Within ωB97X-D3(BJ), gaseous MoF5Cl (name: chloropentafluoromolybdenum) is found to have a vibrational zero-point energy of 0.371 eV, a lowest harmonic frequency of 102 cm^-1 and a highest normal-mode frequency (harmonic) of 752 cm^-1.
Within ωB97X-D3(BJ), gaseous GaCl2I (name: dichloroiodogallium) is found to have a vibrational zero-point energy of 0.093 eV.